Compound & Method & Valence offset (film less substrate) [eV] & Conduction offset (film less substrate) [eV] \\
\hline
trigonal CaMg2N2(0001)/cubic SrS(100) stack & r2SCAN+rVV10 with HSE06 band edges & 1.73 & 1.62 \\
orthorhombic Sr2Nb2O7(010)/orthorhombic SrZrO3(010) stack, fit 2 & r2SCAN+rVV10 with HSE06 band edges & -0.889 & -2.14 \\
cubic CdS(111)A/trigonal MgI2(0001) stack & r2SCAN+rVV10 with HSE06 band edges & 1.31 & -0.716 \\
Fm-3m Rb2SnCl6(110) on F-43m AlAs(110) & r2SCAN+rVV10 with HSE06 band edges & -2.77 & -0.978 \\
cubic PbS(110)/pyrochlore Ca2Ta2O7(110) stack & r2SCAN+rVV10 with HSE06 band edges & 2.69 & -0.579 \\
cubic ZrO2(111)/cubic SiC2N4(111) stack & r2SCAN+rVV10 with HSE06 band edges & -1.19 & -1.75 \\
rhombohedral Al2O3(01-12)/rhombohedral AlF3(01-12) stack & r2SCAN+rVV10 with HSE06 band edges & 2.19 & -0.365 \\
4H-CdBr2(0001) [4H polytype]/rhombohedral Ge4As2Te7(0001) stack & r2SCAN+rVV10 with HSE06 band edges & -3.41 & 0.313 \\
perovskite YScO3(110)/β-TeO3(01-12) stack & r2SCAN+rVV10 with HSE06 band edges & 0.292 & 3.45 \\
rhombohedral AlF3(11-20)/zinc-blende ZnTe(110) stack & r2SCAN+rVV10 with HSE06 band edges & -6.99 & 1.72 \\
rhombohedral MgCN2(01-12)/cubic CaO(100) stack & r2SCAN+rVV10 with HSE06 band edges & 0.188 & -0.0971 \\
trigonal CaCd2P2(0001)/monoclinic TaON(100) stack & r2SCAN+rVV10 with HSE06 band edges & 2.63 & 1.17 \\